{"compound": "ordered Hf0.5Zr0.5O2", "space_group": "P21", "system": "Na_Hf, ordered alloy, under the most favorable growth conditions for the defect, Δμ_Na = -2.29 eV and Δμ_Hf = -9.21 eV relative to the elemental phases", "method": "r2SCAN with HSE06 band edges", "remark": "not checked against measurements", "formation energy with Fermi level at valence band top (charge +2) [eV]": 3.11, "formation energy with Fermi level at valence band top (charge 0) [eV]": 4.91, "formation energy with Fermi level at valence band top (charge -1) [eV]": 5.91, "formation energy with Fermi level at valence band top (charge -2) [eV]": 7.43, "formation energy with Fermi level at valence band top (charge -3) [eV]": 8.70, "formation energy with Fermi level in mid gap [eV]": 0.14}
{"compound": "ferroelectric orthorhombic zirconium dioxide", "system": "Ar_i, under the most favourable growth conditions for the dopant, Δμ_Ar = 0 eV relative to the elemental phase", "method": "r2SCAN with HSE06 band edges", "remark": "a lower state may be missing; not checked against measurements", "formation energy with Fermi level at valence band top (charge +1) [eV]": 5.63, "formation energy with Fermi level at valence band top (charge 0) [eV]": 6.87, "formation energy with Fermi level at valence band top (charge -1) [eV]": 11.43, "formation energy with Fermi level at valence band top (charge -2) [eV]": 16.21, "formation energy with Fermi level in mid gap [eV]": 6.87}